Calculations on Be2Zn3S5 [R3m] with PBEsol (remark: without LO-TO splitting) yield a highest phonon wavenumber at q = 0 (without LO–TO splitting) of 611 cm-1.